formula & symmetry & theory & atomic volume [Å³/atom] \\
\hline
InN$_{5}$Sc$_{4}$ & I4/m & DFT (r2SCAN) & 11.7 \\
CaInSe2 & P4/mmm & SG4 & 25.0 \\